With transition-state theory on HSE06-D3(BJ)//r2SCAN+rVV10, we obtain for the reaction N-H* + Hf(NEt2)4 → N-Hf(NEt2)3* + HNEt2 (first ligand exchange) on β-Si3N4(0001) surface with 6.0 NH2/nm² and 6.0 NH/nm² (1.50 nm² simulation cell) (remark: r2SCAN+rVV10 missed its lab check on barriers) a log10 of the rate coefficient in s⁻¹ for crossing the barrier out of the adsorbed state at 100 °C of -2.2, a log10 of the rate coefficient in s⁻¹ for crossing the barrier out of the adsorbed state at 200 °C of 0.9, a log10 of the rate coefficient in s⁻¹ for crossing the barrier out of the adsorbed state at 300 °C of 2.9 and a log10 of the rate coefficient in s⁻¹ for crossing the barrier out of the adsorbed state at 400 °C of 4.4.
Calculations on the reaction NH3(g) → NH2* + H* (dissociative adsorption) at the two atoms of one dimer (bare Si and bare Si) on otherwise Cl-covered Si(001)-2×1 (2.36 nm² cell) with transition-state theory on HSE06-D3(BJ)//r2SCAN+rVV10 (remark: r2SCAN+rVV10 missed its lab check on barriers) yield a common logarithm of the rate coefficient in s⁻¹ for reaction from the adsorbed state at T = 400 °C of 5.4, a common logarithm of the rate coefficient in s⁻¹ for reaction from the adsorbed state at T = 600 °C of 7.2, a common logarithm of the rate coefficient in s⁻¹ for reaction from the adsorbed state at T = 800 °C of 8.3 and a common logarithm of the rate coefficient in s⁻¹ for reaction from the adsorbed state at T = 1000 °C of 9.0.
Calculations on the reaction Al (adatom) + Si (top layer) → Al (top layer) + Si (adatom) (an adatom's exchange into the top layer) on clean Si(001)-2×1, strained by +3.0% in its plane (2.51 nm² cell) with transition-state theory on RPBE//r2SCAN+rVV10 (remark: not checked against measurements; a bare dimer is flat rather than buckled in some state; its electronic state is in doubt; on this stretched face a flat dimer may be lower) yield a lg(k/s⁻¹) at 400 °C of 6.2, a lg(k/s⁻¹) at 600 °C of 7.7, a lg(k/s⁻¹) at 800 °C of 8.7 and a lg(k/s⁻¹) at 1000 °C of 9.4.
Calculations on the reaction O-H* + GeMe4 → O-GeMe3* + CH4 (first ligand exchange) on α-cristobalite SiO2(101) with 4.9 single silanols per nm² (1.63 nm² cell) with transition-state theory on HSE06-D3(BJ)//r2SCAN+rVV10 with a CCSD(T) cluster correction (remark: r2SCAN+rVV10 missed its lab check on barriers) yield a common logarithm of the rate coefficient in s⁻¹ for reaction from the adsorbed state at T = 300 °C of -4.5 and a common logarithm of the rate coefficient in s⁻¹ for reaction from the adsorbed state at T = 400 °C of -2.2.
With transition-state theory on ωB97M-V//r2SCAN+rVV10, we obtain for the reaction O-H* + O-Hf(NMe2)3* → (O)2Hf(NMe2)2* + HNMe2 (later ligand exchange; following O-H* + Hf(NMe2)4 → O-Hf(NMe2)3* + HNMe2; the grafted Hf is bonded to one O and two OH of the surface) on hydroxyl-covered (0001) face of hexagonal La2O3 with an areal density of 10.0 OH nm⁻² (1.20 nm² simulation cell) (remark: r2SCAN+rVV10 missed its lab check on barriers) a lg(k/s⁻¹) at 100 °C of 8.9, a lg(k/s⁻¹) at 200 °C of 9.7, a lg(k/s⁻¹) at 300 °C of 10.3 and a lg(k/s⁻¹) at 400 °C of 10.6.
With transition-state theory on rev-vdW-DF2//r2SCAN+rVV10, we obtain for the reaction GeH4(g) → GeH3* + H* (dissociative adsorption) at the two atoms of one dimer (bare Ge and bare Ge) on clean Si(001)-2×1 with its outermost two layers replaced by Ge (2.36 nm² simulation cell) (remark: r2SCAN+rVV10 missed its lab check on barriers) a log10 of the rate coefficient in s⁻¹ for crossing the barrier out of the adsorbed state at 800 °C of 8.8.
With transition-state theory on RPBE//r2SCAN+rVV10, we obtain for the reaction Cl* + H* → HCl(g) (recombinative desorption) at the two atoms of one dimer (Ge-Cl and Ge-H) on otherwise clean pseudomorphic Si0.75Ge0.25(001)-2×1 on Si (−1.0% in-plane strain) (2.36 nm² simulation cell) (remark: r2SCAN+rVV10 missed its lab check on barriers; one random arrangement of the alloy; the products lie above the transition state) a lg(k/s⁻¹) at 400 °C of 2.8, a lg(k/s⁻¹) at 600 °C of 5.2, a lg(k/s⁻¹) at 800 °C of 6.7 and a lg(k/s⁻¹) at 1000 °C of 7.7.
Calculations on the reaction C (adatom) + Si (top layer) → C (top layer) + Si (adatom) (an adatom's exchange into the top layer) on clean silicon (001) 2×1 surface under an equibiaxial in-plane strain of −3.0% (2.22 nm² simulation cell) with transition-state theory on HSE06-D3(BJ)//r2SCAN+rVV10 (remark: not checked against measurements) yield a lg(k/s⁻¹) at 400 °C of 5.1, a lg(k/s⁻¹) at 600 °C of 6.9, a lg(k/s⁻¹) at 800 °C of 8.1 and a lg(k/s⁻¹) at 1000 °C of 8.9.
With transition-state theory on rev-vdW-DF2//r2SCAN+rVV10, we obtain for the reaction Ga(CH3)2* → GaCH3* + CH3* (decomposition of an adsorbed fragment; the group's CH3 moves to a surface Ga atom that is three or more bonds from its site, and its Ga atom bonds to a surface N atom that is two bonds from its site) at two bonded surface atoms (Ga-H and N-Ga(CH3)2) on GaN (10-10) surface, otherwise clean (1.32 nm² simulation cell) (remark: r2SCAN+rVV10 missed its lab check on barriers) a lg(k/s⁻¹) at 700 °C of 10.9, a lg(k/s⁻¹) at 900 °C of 11.1 and a lg(k/s⁻¹) at 1100 °C of 11.3.
Calculations on the reaction H* + Cl* → HCl(g) (recombinative desorption) at the two atoms of one dimer (Ge-H and Sn-Cl) on otherwise H-covered Ge(001) with a (2×1) reconstruction (2.56 nm² simulation cell) with transition-state theory on HSE06-D3(BJ)//r2SCAN+rVV10 (remark: r2SCAN+rVV10 missed its lab check on barriers; the products lie above the transition state) yield a lg(k/s⁻¹) at 300 °C of -1.6, a lg(k/s⁻¹) at 400 °C of 0.6 and a lg(k/s⁻¹) at 500 °C of 2.2.
With transition-state theory on RPBE//r2SCAN+rVV10, we obtain for the reaction AsH2* + H* → AsH* + H2(g) (elimination from an adsorbed fragment; the group's H leaves with the other site's H) at a threefold atom at the trench's edge and the dimer atom that it bears (Ga-AsH2 and As-H) on otherwise bare β2(2×4)-reconstructed GaAs(001) surface (2.55 nm² simulation cell) (remark: not checked against measurements) a lg(k/s⁻¹) at 400 °C of 2.1, a lg(k/s⁻¹) at 550 °C of 4.2 and a lg(k/s⁻¹) at 700 °C of 5.8.
With transition-state theory on r2SCAN+rVV10, we obtain for the etch step (*Ge)2(*GeH)GeH + H2O(g) + H2O(g) → (*Ge)2(*GeH)Ge(OH) + H2(g) + H2O(g) (H2O replacing H, with a second H2O as the proton's relay) on Ge(100)-(2×1), with one H on each dimer atom (1.28 nm² cell) (remark: this method missed its lab check on barriers) a common logarithm of the rate coefficient in s⁻¹ for crossing the barrier from the adsorbed state at 25 °C of -14.8, a common logarithm of the rate coefficient in s⁻¹ for crossing the barrier from the adsorbed state at 250 °C of -4.2 and a common logarithm of the rate coefficient in s⁻¹ for crossing the barrier from the adsorbed state at 600 °C of 1.3.
With transition-state theory on RPBE//r2SCAN+rVV10, we obtain for the reaction OMe* → O* + CH3* (ligand's decomposition on a metal; following MeOH → OMe* + H) on bare Mo(110) (1.12 nm² cell) (remark: a structure isn't fully relaxed) a lg(k/s⁻¹) at 100 °C of -1.1, a lg(k/s⁻¹) at 200 °C of 1.9, a lg(k/s⁻¹) at 300 °C of 4.0 and a lg(k/s⁻¹) at 400 °C of 5.4.
With transition-state theory on RPBE//r2SCAN+rVV10, we obtain for the etch step *AlBr2 + *Br → AlBr3(g) (the Al is an adatom, and takes Br from the terrace) on Al(111) with a terrace Br coverage of 0.9 nm⁻² (in-plane supercell area: 1.10 nm2) (remark: not checked against measurements; the products lie above the transition state) a log k (k in s⁻¹) for barrier crossing from the initial state at 25 °C of 11.6, a log k (k in s⁻¹) for barrier crossing from the initial state at 250 °C of 12.0 and a log k (k in s⁻¹) for barrier crossing from the initial state at 600 °C of 12.2.
With transition-state theory on RPBE//r2SCAN+rVV10, we obtain for the reaction Et* + H* → C2H6 (ligand's removal by adsorbed hydrogen; following C2H6 → Et* + H*) on Ru(0001) surface, no adsorbates or surface termination groups (1.01 nm² simulation cell) (remark: not checked against measurements) a lg(k/s⁻¹) at 100 °C of 3.4, a lg(k/s⁻¹) at 200 °C of 5.7, a lg(k/s⁻¹) at 300 °C of 7.2 and a lg(k/s⁻¹) at 400 °C of 8.2.
Calculations on the reaction Ga (second layer) + Si (top layer) → Ga (top layer) + Si (second layer) (direct exchange between the top two layers; the two bonded atoms swap places directly, with no adatom or vacancy to help) on clean Si(001)-2×1, strained by +3.0% in its plane (2.51 nm² cell) with transition-state theory on rev-vdW-DF2//r2SCAN+rVV10 (remark: not checked against measurements; a bare dimer is flat rather than buckled in some state; a structure isn't fully relaxed; its electronic state is in doubt; on this stretched face a flat dimer may be lower; other bonds change too) yield a lg(k/s⁻¹) at 400 °C of 2.9, a lg(k/s⁻¹) at 600 °C of 5.3, a lg(k/s⁻¹) at 800 °C of 6.9 and a lg(k/s⁻¹) at 1000 °C of 7.9.
Calculations on the reaction O-H* + InCl3 → O-InCl2* + HCl (first ligand exchange) on non-crystalline InGaZnO4 bearing 6.9 surface OH groups per nm² (computational cell spanning 1.16 nm^2) with transition-state theory on r2SCAN+rVV10 (remark: this method missed its lab check on barriers; a lower path may exist; one patch of a glass that a learned potential made; the products lie above the transition state) yield a common logarithm of the rate coefficient in s⁻¹ for reaction from the adsorbed state at T = 100 °C of -3.4, a common logarithm of the rate coefficient in s⁻¹ for reaction from the adsorbed state at T = 200 °C of 0.2, a common logarithm of the rate coefficient in s⁻¹ for reaction from the adsorbed state at T = 300 °C of 2.5 and a common logarithm of the rate coefficient in s⁻¹ for reaction from the adsorbed state at T = 400 °C of 4.2.
With transition-state theory on rev-vdW-DF2//r2SCAN+rVV10, we obtain for the reaction GeH3* → GeH2* + H* (decomposition of an adsorbed fragment; the group's H moves to a surface Si atom that is three or more bonds from its site, and its Ge atom bonds to a surface P atom that is two bonds from its site) at the two atoms of one dimer (Si-GeH3 and Si-H) on otherwise clean Si(001)-(2×1) with one P substituent in the nearest equivalent top site unbonded to the site (2.36 nm² simulation cell) (remark: r2SCAN+rVV10 missed its lab check on barriers; a bare dimer is flat rather than buckled in some state; a spin crossing wasn't calculated; a structure isn't fully relaxed; its electronic state is in doubt) a lg(k/s⁻¹) at 400 °C of 7.7, a lg(k/s⁻¹) at 600 °C of 8.8, a lg(k/s⁻¹) at 800 °C of 9.5 and a lg(k/s⁻¹) at 1000 °C of 10.0.
Calculations on the reaction Pb (adatom) + Si (top layer) → Pb (top layer) + Si (adatom) (an adatom's exchange into the top layer) on clean silicon (001) 2×1 surface under an equibiaxial in-plane strain of −1.5% (2.29 nm² simulation cell) with transition-state theory on HSE06-D3(BJ)//r2SCAN+rVV10 (remark: not checked against measurements; a higher saddle may lie on the way; a structure isn't fully relaxed) yield a lg(k/s⁻¹) at 400 °C of 1.8, a lg(k/s⁻¹) at 600 °C of 4.3, a lg(k/s⁻¹) at 800 °C of 5.9 and a lg(k/s⁻¹) at 1000 °C of 7.0.
Calculations on the reaction AsH3(g) → AsH2* + H* (dissociative adsorption) at the two atoms of one dimer (bare Si and bare Si) on clean 2×1-reconstructed Si(001) surface with one As atom at the nearest like surface site to which the reaction site is not bonded (2.36 nm² simulation cell) with transition-state theory on RPBE//r2SCAN+rVV10 (remark: r2SCAN+rVV10 missed its lab check on barriers; a lower path may exist; the adsorbed state is at another site) yield a log10 of the rate coefficient in s⁻¹ for crossing the barrier out of the adsorbed state at 400 °C of 8.7, a log10 of the rate coefficient in s⁻¹ for crossing the barrier out of the adsorbed state at 600 °C of 9.6, a log10 of the rate coefficient in s⁻¹ for crossing the barrier out of the adsorbed state at 800 °C of 10.1 and a log10 of the rate coefficient in s⁻¹ for crossing the barrier out of the adsorbed state at 1000 °C of 10.5.
Calculations on the reaction O-H* + O-Hf(NEtMe)3* → (O)2Hf(NEtMe)2* + HNEtMe (later ligand exchange; following O-H* + Hf(NEtMe)4 → O-Hf(NEtMe)3* + HNEtMe; the grafted Hf is bonded to two O and one OH of the surface) on non-crystalline HfO2 with 6.7 surface OH per nm² (1.19 nm² simulation cell) with transition-state theory on HSE06-D3(BJ)//r2SCAN+rVV10 (remark: r2SCAN+rVV10 missed its lab check on barriers; one patch of a glass that a learned potential made; the products lie above the transition state) yield a base-10 logarithm of the rate constant (s⁻¹) at 100 °C, with the start of the path as the reference state of 9.4, a base-10 logarithm of the rate constant (s⁻¹) at 200 °C, with the start of the path as the reference state of 10.0, a base-10 logarithm of the rate constant (s⁻¹) at 300 °C, with the start of the path as the reference state of 10.4 and a base-10 logarithm of the rate constant (s⁻¹) at 400 °C, with the start of the path as the reference state of 10.6.
Calculations on the reaction O-H* + MoO2Cl2 → O-MoO2Cl* + HCl (first ligand exchange) on hydroxylated anatase TiO2(001) (4.7 terminal OH nm⁻²) (1.28 nm² simulation cell) with transition-state theory on HSE06-D3(BJ)//r2SCAN+rVV10 (remark: r2SCAN+rVV10 missed its lab check on barriers; a more strongly bound state lies off this path; the products lie above the transition state) yield a log10 of the rate coefficient in s⁻¹ for crossing the barrier out of the adsorbed state at 100 °C of 5.2, a log10 of the rate coefficient in s⁻¹ for crossing the barrier out of the adsorbed state at 200 °C of 6.7, a log10 of the rate coefficient in s⁻¹ for crossing the barrier out of the adsorbed state at 300 °C of 7.7 and a log10 of the rate coefficient in s⁻¹ for crossing the barrier out of the adsorbed state at 400 °C of 8.3.
Calculations on the reaction N-H* + MgCp2 → N-Mg(C5H5)* + CpH (first ligand exchange) on AlN (10-10) surface, NH2:Al = 1:1 and H:N = 1:1 in the top layer, NH2 on Al and H on N (0.93 nm² simulation cell) with transition-state theory on HSE06-D3(BJ)//r2SCAN+rVV10 (remark: r2SCAN+rVV10 missed its lab check on barriers; a higher saddle may lie on the way; the products lie above the transition state) yield a log10 of the rate coefficient in s⁻¹ for crossing the barrier out of the adsorbed state at 100 °C of -0.2, a log10 of the rate coefficient in s⁻¹ for crossing the barrier out of the adsorbed state at 200 °C of 2.6, a log10 of the rate coefficient in s⁻¹ for crossing the barrier out of the adsorbed state at 300 °C of 4.4 and a log10 of the rate coefficient in s⁻¹ for crossing the barrier out of the adsorbed state at 400 °C of 5.7.